Task: estimate the rev-vdW-DF2 result for the tungsten film growth reaction W(CH3)6(g) + 3 CH3OH(g) → W(s) + 3 HCHO(g) + 6 CH4(g) (remark: this method missed its lab check, putting depositions too far uphill).
Answer: ΔE_el for the reaction -3.75 eV, reaction free energy ΔG(T = 200 °C, p_i = 1 bar for each gas) -7.16 eV, reaction free energy ΔG(T = 300 °C, p_i = 1 bar for each gas) -7.79 eV and reaction free energy ΔG(T = 400 °C, p_i = 1 bar for each gas) -8.40 eV